{"compound": "tetragonal Ba2TcO4", "space_group": "#139", "method": "r2SCAN meta-GGA", "electron mass (in the ab plane) [m_e]": 0.51, "electron mass (along c) [m_e]": 2.3}
{"compound": "monoclinic La4PtO7", "space_group": "#12", "method": "r2SCAN meta-GGA", "electron mass (along b) [m_e]": 0.15, "electron mass (at 6° from a) [m_e]": 2.6, "electron mass (at 6° from the normal to the ab plane) [m_e]": 30}
{"compound": "monoclinic LiGaW2O8", "space_group": "#13", "method": "r2SCAN meta-GGA", "electron mass (along b) [m_e]": 3.0, "electron mass (along c) [m_e]": 3.0}
{"compound": "monoclinic MnIn2F8", "space_group": "#12", "method": "r2SCAN+U", "electron mass (at 19° from a) [m_e]": 0.47, "electron mass (along b) [m_e]": 0.49, "electron mass (at 19° from the normal to the ab plane) [m_e]": 0.58}
{"compound": "monoclinic CsBiGeO4", "space_group": "#11", "method": "r2SCAN meta-GGA", "electron mass (at 2° from a) [m_e]": 0.75, "electron mass (along b) [m_e]": 1.2, "electron mass (at 2° from the normal to the ab plane) [m_e]": 2.1}
{"compound": "monoclinic CH8CuN2O5P2", "space_group": "#15", "method": "r2SCAN+rVV10", "electron mass (at 19° from the normal to the ab plane) [m_e]": 12, "electron mass (at 19° from a) [m_e]": 26}
{"compound": "monoclinic Na2RuO4", "space_group": "#14", "method": "r2SCAN meta-GGA", "electron mass (along b) [m_e]": 1.4}
{"compound": "K2DyTmS4", "space_group": "P2/m", "method": "r2SCAN+rVV10", "electron mass (along b) [m_e]": 0.50, "electron mass (at 3° from a) [m_e]": 0.51, "electron mass (at 3° from the normal to the ab plane) [m_e]": 0.73}
{"compound": "monoclinic C8H10N4Se2", "space_group": "#15", "method": "r2SCAN+rVV10", "electron mass (at 11° from [101]) [m_e]": 1.1, "electron mass (at 15° from [10−1]) [m_e]": 13, "electron mass (along b) [m_e]": 14}
{"compound": "monoclinic Rb2TlPuCl6", "space_group": "#14", "method": "r2SCAN+rVV10", "electron mass (along b) [m_e]": 25, "electron mass (normal to the ab plane) [m_e]": 34, "electron mass (along a) [m_e]": 37}
{"compound": "hexagonal SrZr6O2F22", "space_group": "#186", "method": "r2SCAN meta-GGA", "electron mass (along c) [m_e]": 22}
{"compound": "TiTaO4", "space_group": "Cmm2", "method": "r2SCAN+U", "electron mass (along b) [m_e]": 1.4, "electron mass (along a) [m_e]": 3.1, "electron mass (along c) [m_e]": 3.7}
{"compound": "monoclinic CsNaLaCl5", "space_group": "#15", "method": "r2SCAN+rVV10", "electron mass (along c) [m_e]": 26}
{"compound": "C14H18O3", "space_group": "P21", "method": "r2SCAN+rVV10", "electron mass (along b) [m_e]": 5.1, "electron mass (at 6° from the normal to the bc plane) [m_e]": 14, "electron mass (at 6° from c) [m_e]": 39}
{"compound": "tetragonal Rb3Pd2F7", "space_group": "#139", "method": "r2SCAN meta-GGA", "electron mass (in the ab plane) [m_e]": 2.8}
{"compound": "γ-MgH2", "space_group": "Pbcn", "method": "r2SCAN meta-GGA", "electron mass (along c) [m_e]": 0.36, "electron mass (along a) [m_e]": 0.56, "electron mass (along b) [m_e]": 0.94}
{"compound": "rhombohedral Sb2(SO4)3", "space_group": "#167", "method": "r2SCAN meta-GGA", "electron mass (in the ab plane) [m_e]": 1.4, "electron mass (along c) [m_e]": 1.5}
{"compound": "Na2Mn(SO4)2·4H2O", "space_group": "P21/c", "method": "r2SCAN+U", "electron mass (at 16° from c) [m_e]": 0.51, "electron mass (along b) [m_e]": 0.53, "electron mass (at 16° from the normal to the bc plane) [m_e]": 0.54}
{"compound": "trigonal BaScIO6", "space_group": "#149", "method": "r2SCAN meta-GGA", "electron mass (in the ab plane) [m_e]": 0.66, "electron mass (along c) [m_e]": 0.90}
{"compound": "monoclinic SnHPO4", "space_group": "#14", "method": "r2SCAN+rVV10", "electron mass (at 8° from c) [m_e]": 0.61, "electron mass (at 8° from the normal to the bc plane) [m_e]": 0.78, "electron mass (along b) [m_e]": 1.1}
{"compound": "In2Se3", "space_group": "Cc", "method": "r2SCAN+rVV10", "electron mass (normal to the ab plane) [m_e]": 0.14, "electron mass (along b) [m_e]": 0.16, "electron mass (along a) [m_e]": 0.17, "lab value": "In2Se3 (phase not stated): electron mass 0.24 m_e"}
{"compound": "monoclinic TiSe2O5", "space_group": "#15", "method": "r2SCAN+U+rVV10", "electron mass (at 17° from the normal to the bc plane) [m_e]": 0.50, "electron mass (at 17° from c) [m_e]": 4.2, "electron mass (along b) [m_e]": 7.6}
{"compound": "rhombohedral InNbF6", "space_group": "#166", "method": "r2SCAN meta-GGA", "electron mass (in the ab plane) [m_e]": 24, "electron mass (along c) [m_e]": 24}
{"compound": "YAuO2", "space_group": "R-3m", "method": "r2SCAN meta-GGA", "electron mass (in the ab plane) [m_e]": 0.35, "electron mass (along c) [m_e]": 0.88}